Simulation summary

* bare (001) surface of monoclinic HfO2, surface Hf atom (bonded to 5 O, and to 2 Cl of the adsorbate; 0.7 Å below the adsorbate-free surface's top heavy atom) beside reacted TiCl4 (split into Cl3Ti (on Hf and O) and Cl (on Hf)), 0.95 nm⁻² coverage: r2SCAN ΔSCF on r2SCAN+rVV10 geometries (remark: its lab check passed, but had no case like this; the surface is metastable, as it has a lower form; its calibration, in a metal, may not carry over; other products may be lower; less sure for a transition metal in a compound) Hf 4f7/2 core-level binding energy (CLBE, from the surface's pre-adsorption vacuum level, aligned to one measured peak) 22.21 eV